DFT results

Task: estimate the rev-vdW-DF2 result for MoPdTe4 in P-3m1 (P = 1.5 GPa).
Answer: dilatation ΔV/V -2.816 %

Task: estimate the DFT-r2SCAN result for Ru3Mo2 in P-3m1 (P = 5 GPa).
Answer: dilatation ΔV/V -1.635 %

Q: What does DFT-PBEsol give for InAg2Ni in P3m1 (P = 8 GPa)?
A: The dilatation ΔV/V is -6.131 %.

Task: estimate the DFT-PBEsol result for Nb2TaP3 in I4/mmm (P = 8 GPa).
Answer: dilatation ΔV/V -3.971 %